Calculated properties

Q: What does r2SCAN give for a neutral O vacancy (site 1 of 3) in GeSi3O8 (space group Cmmm) (24-atom cell)?
A: The mean outward shift of the defect site's first shell of neighbours is -0.029 Å and the largest shift of a host atom is 0.079 Å.

Q: What does PBE give for AlGa₂P₂As (space group P3m1)?
A: The bulk modulus is 73 GPa.

Task: estimate the PBEsol result for Mg2Zn2SnSiO8 (space group Imm2).
Answer: density 5.104 g/cm³, mean distance to the nearest neighbour 1.876 Å, lattice constant a 5.897 Å, lattice constant b 5.970 Å, lattice constant c 8.395 Å and mean distance from Sn to its 4 nearest neighbours 1.946 Å

Task: estimate the PBE result for a (001) slab of Al₆Co (~13 Å thick, outermost Al replaced by Ga).
Answer: mean distance to the nearest neighbour 2.603 Å, height between the outermost atoms 12.09 Å and distance from a replaced site to the nearest atom of the rest of the film 2.712 Å

Q: What does HSE06@PBE give for an atomically thin sheet of GaInSSe (space group P3m1) (layer count 2) (remark: doubtful)?
A: The ionization energy is 6.59 eV.

Q: What does r2SCAN give for Ga₂Ag₂ZrSr(100) surface (space group Imm2) (8.6-Å-thick slab) (remark: doubtful: it includes the strain energy of another functional's geometry)?
A: The surface energy is 1.25 J/m².

Task: estimate the PBEsol result for platinum substituting for gold (PtAu) in Cu3Au-type Ag₃Au (1 of 8 replaced).
Answer: substitution energy 0.16 eV

Task: estimate the r2SCAN+rVV10 result for AlGa₂BN₂As₂ (space group Pm).
Answer: computed band gap 0.00 eV

Q: What does HSE06@PBE give for Al₂InP₃ (space group Cmc2₁)?
A: The computed band gap is 2.52 eV.

Task: estimate the PBEsol result for arsenic substituting for sulfur (AsS) (next to 2 Mo and 1 Re) in ReMoS₂Te₂ (space group Imm2) (dopant: As, 25%) (remark: doubtful: the average over energy may be far from the value at the Fermi level itself, and can even change the other way).
Answer: density of states within about 0.4 eV of the Fermi level 0.503 states/eV per atom

Task: estimate the PBEsol result for the (100) surface of TiWGe2Si2 (space group C2) (6.2 Å film).
Answer: surface energy 1.84 J/m²

Q: What does PBE give for TaC (tantalum(IV) carbide) (space group P6₃/mmc)?
A: The lattice constant a is 3.710 Å, the lattice constant c is 4.418 Å, the density is 12.17 g/cm³, the mean distance to the nearest neighbour is 2.142 Å and the shortest distance between two atoms is 2.142 Å.
When TaC (Fm-3m) is measured, the density is 14.48 g/cm³ (theoretical density).

Q: What does HSE06 give for the (010) surface of Pb3Sn2S5 (space group C2/m) (8.4 Å film)?
A: The computed band gap is 1.69 eV.

Task: estimate the PET-MAD-S 1.6 (machine-learned potential) result for the (11-20) surface of Ga3AsSb2 (space group P3m1) (8.6 Å film).
Answer: surface energy 0.55 J/m²

Q: What does PBE give for 1T-platinum ditelluride (remark: doubtful)?
A: The mean Fermi velocity is 5.328 10⁵ m/s.

Task: estimate the PBEsol result for Nb (space group Im-3m).
Answer: density of states within about 0.2 eV of the Fermi level 1.469 states/eV per atom and mean Fermi velocity 5.770 10⁵ m/s

Q: What does PBE+D3 give for the (11-20) surface of InGaZnO4 (space group R3m) (5.0 Å film) (remark: doubtful: it includes the strain energy of another functional's geometry)?
A: The surface energy is 1.43 J/m².

Task: estimate the r2SCAN+D3(BJ)-ATM result for fluorine substituting for oxygen (FO) in AuCsO (space group I4/mmm) (dopant: F, 25%).
Answer: net spin moment of the cell 1 μB and largest spin moment on one atom 0.163 μB

Task: estimate the LDA result for Pb₂Al₂ZrCa (space group I4mm).
Answer: elastic constant C11 116.9 GPa, elastic constant C12 63.86 GPa, elastic constant C13 35.96 GPa, elastic constant C33 113.0 GPa and elastic constant C44 -5.93 GPa

Q: What does HSE06@PBE give for 2H-carborundum(101̄0) surface (space group P6₃mc) (hydrogen-terminated film, 13.3 Å thick)?
A: The computed smallest direct gap is 4.026 eV.
Experiment gives bulk SiC (cubic, F-43m) a smallest direct gap of 6.0 eV (300 K).

Task: estimate the r2SCAN+rVV10 result for D024 Pt₃Hf (space group P6₃/mmc).
Answer: density of states within about 0.4 eV of the Fermi level 0.185 states/eV per atom

Task: estimate the HSE06 result for GaInPAs (space group R3m).
Answer: computed band gap 0.72 eV

Task: estimate the revPBE result for η-Sn₄Au(001) surface (space group Ccce) (10.0-Å-thick slab).
Answer: surface energy 0.42 J/m²

Task: estimate the revPBE result for boron substituting for carbon (BC) in Ti₂CSn MAX phase (+1.6% biaxial strain in the (0001) plane (indexed on the ordered cell), 25% B doping).
Answer: density of states within about 0.4 eV of the Fermi level 0.448 states/eV per atom

Task: estimate the PBEsol result for a neutral missing sulfur atom (VS) in Pt₃PdS₄ (space group Fmmm) (pure-element reservoirs, 24-atom supercell).
Answer: formation energy 3.54 eV

Task: estimate the PBEsol result for L12 PtPd₃.
Answer: volume 14.6 Å³ per atom

Q: What does PBEsol give for Al₂In(101̄0) surface (space group P3̄m1) (13.3-Å-thick slab)?
A: The computed band gap is 0.00 eV.

Task: estimate the r2SCAN result for Zr₂CO(110) surface (space group P4/mmm) (9.2-Å-thick slab).
Answer: density of states within about 0.2 eV of the Fermi level 0.391 states/eV per atom

Task: estimate the r2SCAN result for neutral fluorine in an interstitial position (Fᵢ) in ordered Na₀.₅Li₁.₅S (space group Fd3̄m) (pure-element reservoirs, 24-atom supercell).
Answer: formation energy -1.86 eV

Q: What does PBEsol give for P substituting for C (site 4 of 4) in MoSi3C4 (space group P3m1) (1 in 16)?
A: The substitution energy is 1.23 eV.

Task: estimate the PBEsol+D3(BJ) result for AlGa₂NAs₂(100) surface (space group I4̄m2) (3.8-Å-thick slab).
Answer: ionization energy 4.91 eV

Task: estimate the PW91 result for the (001) surface plane of TiN (titanium(III) nitride) (8.4-Å-thick slab) (remark: doubtful: it includes the strain energy of another functional's geometry).
Answer: surface energy 1.27 J/m²